the Sc adatom on Al/Sc-terminated C15 Al2Sc(110) (bulk-terminated, minimum-surface-energy termination) was studied in PBEsol + transition-state theory with r2SCAN vibrations (remark: the same calculation in r2SCAN missed its lab check on pure metals' adatoms; its lowest form is Sc on Al's site plus Al adatom; a lower path may exist; no saddle was resolved above the path's highest minimum; the saddle point is unconfirmed; uses lower magnetic states in which it wasn't relaxed; this ideal face wouldn't be stable in equilibrium), where its lg D_defect (D in cm²/s, 300 °C, ⊥ [-110]) equals -19.4, its log10 surface mass diffusivity δD [cm³/s], stoichiometric crystal, across [-110], 100 °C equals -45.8, its log10 surface mass diffusivity δD [cm³/s], stoichiometric crystal, across [-110], 300 °C equals -32.7 and its log10 surface mass diffusivity δD [cm³/s], stoichiometric crystal, across [-110], 400 °C equals -29.1.